First-principles data

P3121 GeO2(10-10) on I41/amd Mo2N(101) / r²SCAN+rVV10 (remark: this method missed its lab check) / static permittivity of the film along the normal 6.46
Pm-3m NdZn(110) on P-3m1 AgScSe2(10-12) / r²SCAN+rVV10 with HSE06 band edges (remark: this method failed a lab check: a barrier's change between two metals on one substrate; 4f levels left out) / electron barrier 0.21 eV / hole barrier 1.14 eV
Pd(001)/GaAs(001) interface with Se on the As site, impurity sheet density 1.56×10¹⁴ cm⁻² / r2SCAN (remark: a lone dopant may differ; an idealized interface; this method failed its lab check on Si and Ge) / electron barrier 0.39 eV / hole barrier 0.57 eV
L12 NbIr₃(111) deposited on tetragonal PtS(112) / r²SCAN+rVV10 with HSE06 band edges (remark: this method failed a lab check: a barrier's change between two metals on one substrate) / electron barrier 0.67 eV / hole barrier 0.89 eV
KTa0.25Sb0.75O3/CaZrO3 on SrTiO3(001) / a dielectric-dependent hybrid+SOC (remark: this method failed a lab check: barrier for electrons) / electron barrier from the first layer into the second 2.924 eV
a-Si₀.₇B₀.₃O₀.₄₁N₀.₉₆/4H-SiC / r2SCAN (remark: a learned potential made the glass) / insulator density 2.444 g/cm³ / insulator's optical permittivity 3.136
Cr(110) on PbWO4(101) (scheelite structure) / r²SCAN+rVV10 with HSE06 band edges / electron barrier 1.28 eV
hexagonal Nb₂GaC(0001) deposited on rhombohedral RbLuSe₂(0001) / r²SCAN+rVV10 (remark: this method failed a lab check: work of separation) / work of separation 0.39 J/m²
a-Al₂O₃ with an IrZr metal gate / r2SCAN (remark: a learned potential made the glass) / work function of the parted electrode 3.332 eV / unrelaxed work of separation 2.967 J/m²
P-3m1 BaMg2As2(10-11) on P42/nmc ZrO2(100) / r²SCAN+rVV10 with HSE06 band edges / valence offset (film less substrate) 3.52 eV / conduction offset (film less substrate) -0.60 eV
NiGe(101)/Ge(111) junction with W replacing Ni at the interface, impurity sheet density 1.79×10¹⁴ cm⁻² / r2SCAN (remark: an idealized interface; this method failed its lab check) / segregation energy (from the interior of NiGe) -0.61 eV / shift of the electron barrier (doped less clean) 0.05 eV
cubic PbSe(100) deposited on hexagonal AlN(101̄0) / r²SCAN+rVV10 / work of separation 0.89 J/m² / shortest distance across 2.43 Å / interface dipole -0.20 eV
GaAs₀.₃₁₂₅P₀.₄₃₇₅Sb₀.₂₅/GaAs heterojunction (substrate: GaAs(001)) / HSE06+SOC / electron barrier from the first layer into the second -0.269 eV / hole barrier from the first layer into the second 0.164 eV / calculated first layer's gap 1.409 eV / calculated second layer's gap 1.304 eV
SiO₂(100) (I4̄2d) deposited on hexagonal WC(112̄0) / r²SCAN+rVV10 (remark: an idealized interface; this method failed its lab check) / inverse interface capacitance with frozen ions -1.8 m²/F / added equivalent oxide thickness with frozen ions -0.6 Å
Ga3Ni on amorphous HfSiO4 / r2SCAN (remark: a learned potential made the glass) / work function of the parted electrode 4.269 eV / unrelaxed work of separation 0.378 J/m²
olivine-structured Mg₂SiO₄(100) covered by Cu(001) / r²SCAN+rVV10 with HSE06 band edges / electron barrier 3.22 eV